Computed values

formula  symmetry  system  method  bulk modulus [GPa]
Fe2Ir5Ni2Si  P4/mmm  -  PET-OMat-S (machine-learned potential)  212
Sc3C2  P-3m1  -  hybrid DFT (HSE06)  74
Sr4SSe3  Cmmm  on the lattice of Ba4SSe3  DFT (PBEsol)  21
cubic cesium hexachlorotantalate  F-43m, #216  -  DFT (r2SCAN)  6
tetragonal Nb$_6$WPd  I4/mmm, #139  -  DFT (r2SCAN)  199
tetragonal Hf$_2$OsIn  P4/mmm, #123  -  PET-OMat-S (machine-learned potential)  125
Cu3Au-type CrPt$_3$  -  -  HSE12s  181
monoclinic Ca$_2$ZnIn$_2$  C2/m, #12  -  SevenNet-l3i5 (machine-learned potential)  40